{"compound": "a free-standing (100) film of 6 cation layers cut from polar orthorhombic (Pca21) Hf0.5Zr0.5O2", "system": "polar axis c, Hf and Zr in alternate planes, 1×2 cell, bare, doped with 1 Ge for Hf per 51 Å² cell, dopants in the outermost cation layer at the face with the lower vacuum level before doping", "method": "r²SCAN+rVV10", "remark": "this method missed its lab check; the doped film is only metastable; includes the doped film's leaving its phase with the dopants in the middle", "segregation energy from the film's middle (negative if favorable) [eV per Ge]": -0.529}